- hexagonal HfPtSi (P-62m), on the lattice of TiPtSi: SevenNet-l3i5 (machine-learned potential) single-crystal elastic constant C44 100.7 GPa, Hill-averaged Poisson ratio 0.363, isotropic aggregate VP 5.087 km/s, speed of sound (shear waves, polycrystal) 2.361 km/s, θD^el 321.1 K
- NiCo3 (P4/nmm): PET-OMat-S (machine-learned potential) single-crystal elastic constant C44 140.4 GPa, Hill-averaged Poisson ratio 0.261, isotropic aggregate VP 5.788 km/s, speed of sound (shear waves, polycrystal) 3.291 km/s, θD^el 492.3 K